DFT results

At the LAK on r2SCAN geometries level, an H atom (of a hydroxyl; nearest O at 0.968 and 2.65 Å; its O has Zn at 1.99 Å (which has 4 O), In at 2.12 Å (4 O), In at 2.54 Å (5 O)) at an O vacancy holding two H (charge +2; as one H on metal and a hydroxyl; the missing O was bonded to 1 In and 3 Zn; nearest metals Zn at 1.9 Å, In at 1.9 Å, Zn at 2.0 Å, Zn at 3.1 Å and Zn at 3.2 Å) in reduced-density amorphous InGaZnO4 (ρ = 4.75 g cm⁻³) (remark: such values missed their lab check, which had only other elements; a learned potential made the glass) shows a ²H quadrupole coupling constant C_Q of 0.295 MHz and an asymmetry ηQ of the quadrupole coupling tensor of 0.06.